With transition-state theory on optB88-vdW//r²SCAN+rVV10 (no better than guessing on published processes), we obtain for the initial uptake of HfCl4 with no inhibitor on bare Cu(111) versus amorphous Ta2O5 with 4.7 OH per nm² (precursor at 10 Pa) (remark: r2SCAN+rVV10 missed its lab check on sticking probabilities; first steps on ideal surfaces, not a film's selectivity; one patch of a glass that a learned potential made; the limits are for a further step that takes 1 s or no time; the slab has a lower form; this approach missed its lab check on selectivity; uptake on Ta2O5 may be too high) a lower bound on the orders of magnitude by which uptake is faster on Cu(111) than on Ta2O5 at 150 °C of -8.1, a lower bound on the orders of magnitude by which uptake is faster on Cu(111) than on Ta2O5 at 250 °C of -9.6, a lower bound on the orders of magnitude by which uptake is faster on Cu(111) than on Ta2O5 at 350 °C of -10.6, an upper end of the range of log10(rate on Cu(111) / rate on Ta2O5) for uptake at 150 °C of 0.0, an upper end of the range of log10(rate on Cu(111) / rate on Ta2O5) for uptake at 250 °C of 0.0 and an upper end of the range of log10(rate on Cu(111) / rate on Ta2O5) for uptake at 350 °C of 0.0.